Calculated properties

[r2SCAN] RbK2LaBr6 [R3], +1% (0001) biaxial strain (remark: without LO-TO splitting): top optical phonon = 157 cm⁻¹
[AM05] L12 TiPd3 (remark: without LO-TO splitting): top optical phonon = 220 cm⁻¹